At the r2SCAN+rVV10 level, Cd6HgS6Se [R3m] shows a formation energy of -0.74 eV per atom.
According to DFT-PBEsol, LaCu2InO4 [P-3m1] (-3% biaxial strain in the (0001) plane) (remark: without LO-TO splitting) has a highest zone-center phonon of 707 cm⁻¹.
At the r2SCAN+D3(BJ)-ATM level, ZnN6 [P21/c] (-1% biaxial strain in the (001) plane) shows a theoretical band gap of 3.85 eV.
At the DFT-r2SCAN level, Ta2S5 [Cmmm] shows a density of states within about 0.2 eV of the Fermi level of 0.503 states/eV per atom.
At the PET-OMAD-S (machine-learned potential) level, CrB-type YGe shows a shear modulus (Hill average) of 53.32 GPa, a Young's modulus (Hill average) of 131.0 GPa, a Poisson's ratio (Hill average) of 0.229, a longitudinal speed of sound in a polycrystal of 4.991 km/s, a transverse speed of sound in a polycrystal of 2.960 km/s and an elastic Debye temperature of 348.1 K.
According to DFT (LDA), Sr2AuN [R-3m] (remark: doubtful: it includes the strain energy of another functional's geometry) has a formation energy of -0.73 eV per atom.
According to DFT (LDA), RuRh2Al4 [Cmmm] has a density of states within about 0.2 eV of the Fermi level of 0.389 states/eV per atom.
According to mBEEF, Hg2Zn2S3Te [P3m1] has a formation energy of -0.41 eV per atom.
According to r2SCANh, Cs2BaMnBr6 [P-3m1] (using the Cs2SrMnBr6 cell parameters) has a theoretical band gap of 4.16 eV.
At the TM level, Ta2CO [P4/mmm] shows a volume of 11.0 Å³ per atom.
At the DFT-PBEsol level, Na2Li2BaP2 [R-3m] (remark: doubtful) shows a mean electronic relative permittivity of 8.130 and a long-wavelength refractive index (mean over directions) of 2.851.
According to MACE-MPA-0 (machine-learned potential), pyrochlore Lu2V2O7 [Fd-3m] (+2.4% uniaxial strain along [110]) (remark: without LO-TO splitting) has a highest zone-center phonon of 654 cm⁻¹.
According to r2SCAN-L, Ca2TeH2 [I4/mmm] has a formation energy of -1.12 eV per atom.
At the PET-OMat-S (machine-learned potential) level, YFe2GeSi [I4mm] shows a shear modulus (Hill average) of 65.46 GPa, a Young's modulus (Hill average) of 167.0 GPa, an elastic constant C11 of 216.2 GPa, an elastic constant C12 of 66.16 GPa, an elastic constant C13 of 96.74 GPa and an elastic constant C33 of 167.9 GPa.
According to OFR2, Ba2YS3 [P-3m1] (remark: doubtful: it includes the strain energy of another functional's geometry) has a formation energy of -2.22 eV per atom.
According to PET-MAD-S 1.6 (machine-learned potential), Al6BAs7 [R3m] has an elastic constant C44 of 38.41 GPa, a Poisson's ratio (Hill average) of 0.255, a Vickers hardness (empirical estimate) of 6.462 GPa, a longitudinal speed of sound in a polycrystal of 5.833 km/s, a transverse speed of sound in a polycrystal of 3.347 km/s and an elastic Debye temperature of 397.2 K.